[HSE06 ΔSCF on r2SCAN+rVV10 geometries] amorphous HfO2 with 6.7 F per nm², surface Hf atom (bonded to 4 O and 2 F, and to O of the adsorbate; 3.4 Å below the adsorbate-free surface's top heavy atom) beside reacted MoO2Cl2 (split into ClMoO2 (on Hf and O) and Cl (on Hf)), coverage 0.84 per nm² (remark: its lab check passed, but had no case like this; one small patch, and a learned potential made the glass; the surface is metastable, as it has a lower form; other products may be lower; less sure for a transition metal in a compound): Hf 4f7/2 BE shift from the substrate signal = 0.87 eV
[HSE06 ΔSCF on r2SCAN+rVV10 geometries] α-cristobalite SiO2(101) surface with 4.9 single silanol groups per nm², Hf atom (in C9H24HfN3; bonded to 3 N, and to 2 O of the surface) of the adsorbed product of the step O-H* + Hf(NEtMe)4 → O-Hf(NEtMe)3* + HNEtMe, coverage 0.61 per nm² (remark: not checked against measurements; the product may have lower forms; less sure for a transition metal in a compound): Hf 4f7/2 binding energy shift relative to Hf bonded to 4 N in gas-phase Hf(NEtMe)4 = 0.79 eV